When interstitial Ar in TiC (space group Fm-3m) (most stable site, Ar takes a site of C and pushes that atom out, Ar next to 6 Ti and 4 C, host C displaced off the lattice sites) is calculated with r2SCAN meta-GGA, the shortest argon-titanium distance is 2.35 Å, the shortest argon-carbon distance is 2.46 Å and the d(Ar–V_C) with the vacancy at the nearest ideal C site is 0.19 Å.